* orthorhombic tin monoxide (SnO) [Cmce, #64]: r2SCAN+rVV10 shifted to the HSE06 gap refractive index at 589 nm (along a) 3.14, refractive index at 589 nm (along b) 2.98, refractive index at 589 nm (along c) 2.65 [observed: SnO (P4/nmm): refractive index = 2.78 (at 589 nm)]
* triclinic C11H11F3N2O3S [P-1, #2]: r2SCAN+rVV10 shifted to the HSE06 gap refractive index at 589 nm (at 27° from b) 1.52, refractive index at 589 nm (at 19° from a) 1.74, refractive index at 589 nm (at 17° from c) 1.86
* monoclinic tricalcium phosphate (Ca3(PO4)2) [P2_1/c, #14]: r2SCAN shifted to the HSE06 gap refractive index at 589 nm (at 60° from a) 1.54, refractive index at 589 nm (at 27° from c) 1.57, refractive index at 589 nm (along b) 1.57 [observed: refractive index = 1.591 (α, at 589 nm, greatest principal value)]
* kyawthuite (bismuth antimonate): r2SCAN shifted to the HSE06 gap refractive index at 589 nm (along b) 2.22, refractive index at 589 nm (at 7° from c) 2.24, refractive index at 589 nm (nearly perpendicular to the bc plane) 2.31